Simulation summary

PBEsol run on MnTe [Fm-3m] (remark: not the ground state) finished: net magnetization = 2.10 μ_B/atom